Formula  Space group  System  Theory  Remark  Result
HfTiN2  I41/amd  -  PBEsol  -  formation enthalpy -1.87 eV atom⁻¹
RbInSn3Ge2  Cmc21  -  r2SCAN  -  magnetization M 0.00 μB/atom
GaO  P42/m  -  r2SCAN  -  magnetization M 0.00 μB/atom
Mg4V6N12Te (110) surface  I-43m  -  r2SCAN  -  γ_surf 1.47 J/m2
HoV6Sn6  P6/mmm  -  phonons alone in r2SCAN, at 300 K  -  electron λ_mfp (300 K, r2SCAN) 8.6 nm
CaMg2P2  Pnma  -  r2SCAN  -  volume per atom 22.2 A^3/atom
RbCu2SiS2F3  P-4  -  HSE06  -  formation enthalpy -1.80 eV atom⁻¹
NdRhSe3  Cmcm  -  r2SCAN  -  bulk modulus B0 95 GPa
MnSnGeO6  P312  temperature: 300  Boltzmann equation in the hybrid HSE06  without scattering by spins  average κL at 300 K (HSE06, BTE) 28.88 W m-1 K-1; κL along the lowest-κ direction at 300 K (HSE06, BTE) 28.45 W m-1 K-1; κL,max/κL,min at 300 K (HSE06, BTE) 1.02
Ba2YAg5S6 (31-1) surface  C2/m  -  r2SCAN  -  IP 4.74 eV
PdIn  P63/mmc  -  G0W0 from r2SCAN  -  G0W0 electron lifetime at 2 eV 8.3 fs; G₀W₀ IMFP for 2 eV electrons 11.5 nm; G₀W₀ IMFP for 5 eV electrons 2.7 nm; G0W0 quasiparticle lifetime of holes 2 eV below the Fermi level 20.5 fs; inelastic mean free path (IMFP) of 2 eV holes from G₀W₀ 6.3 nm
Ag3Au2Sb  P-62m  -  r2SCAN+rVV10, from the Fermi surface  -  average plasma frequency ωp 6.48 eV
BaTiOF4  C2/c  -  r2SCANh  -  calculated band gap 4.71 eV
ordered GeTe0.75Se0.25  R3m  temperature: 300  r2SCAN+rVV10  -  lattice thermal conductivity along the c axis at 300 K (BTE, r2SCAN) 1.18 W m-1 K-1
ScOI  P21/c  -  r2SCAN+rVV10  -  calculated lowest direct bandgap 2.30 eV
Y2Re3Ru (10-11) surface  P63/mmc  -  r2SCAN  -  E_vac − EF 3.12 eV